DFT results

otherwise hydrogen-covered silicon (110) face, band of the rock of SiH3 bonded to Si (mixed with the motion of the slab's own bonds; 2 modes per cell) at the reacting site after the step SiH4(g) → SiH3* + H* (at two bonded surface atoms (bare Si and bare Si)), cell covering 1.3 square nanometres; rev-vdW-DF2 (remark: the product may have lower forms); harmonic wavenumber (intensity-weighted mean) 514 cm-1
SiO2(101) (α-cristobalite, 4.9 single silanols/nm²), band of the Hf-N stretch of NH2 bonded to Hf and N (mixed with the skeletal bend at NH bonded to Hf and N; one mode per cell) at the reacting site after the step O-HfCl3* + N2H4 → O-HfCl2(NHNH2)* + HCl (earlier: HfCl4 binds at O-H and loses Cl as HCl), cell covering 1.6 square nanometres; rev-vdW-DF2 (remark: such values missed their lab check in r2SCAN+rVV10; the product may have lower forms; less sure, as it couples to atoms that were held); harmonic wavenumber 347 cm-1